Simulation summary

At the DFT-PBE level, palladium(II) selenide in P42/m, tetragonal shows a ΔHf of -0.33 eV per atom. According to PBE+U, RbK7Co2O6 in C2/m has a ΔHf of -1.37 eV per atom. According to SevenNet-l3i5 (machine-learned potential), Pb3ZrTi2O9 in Pm has a ΔHf of -2.35 eV per atom. At the DFT-PBEsol level, BaCdBiF in P4/nmm, tetragonal (remark: doubtful: it includes the strain energy of another functional's geometry) shows a ΔHf of -1.72 eV per atom. At the DFT-PBEsol level, Pt4CoAl3 in P3m1, trigonal shows a ΔHf of -0.54 eV per atom. At the PBE+D3 level, BiSb3SeTe5 in Cm, monoclinic (remark: doubtful: it includes the strain energy of another functional's geometry) shows a ΔHf of -0.11 eV per atom. At the DFT-r2SCAN level, manganese selenate in Cmcm, orthorhombic (remark: not the ground state; doubtful: it includes the strain energy of another functional's geometry) shows a ΔHf of -1.19 eV per atom. At the DFT-PBEsol level, Ag3In5 in Amm2, orthorhombic shows a ΔHf of 0.02 eV per atom. According to DFT-r2SCAN, Hf2SnTiO8 in I-42m has a ΔHf of -3.17 eV per atom. According to DFT-r2SCAN, Pb3S2Se in P31m, trigonal (remark: doubtful: it includes the strain energy of another functional's geometry) has a ΔHf of -0.56 eV per atom. At the r²SCAN+rVV10 level, Sc2Ge2Te5 in P-3m1 shows a ΔHf of -0.77 eV per atom. At the MACE-MPA-0 (machine-learned potential) level, RuAg in R-3m, rhombohedral shows a ΔHf of 0.54 eV per atom.